Crystal	Symmetry	Functional	Result
tetragonal SrNbNiAs2 (strontium niobium nickel arsenide)	I-4m2	HSE06	lowest q = 0 optical phonon frequency ν_opt (minus sign if imaginary) 68.92 1/cm
rhombohedral RaPbSe2 (radium lead selenide)	R-3m	PBEsol	theoretical Eg^dir 1.453 eV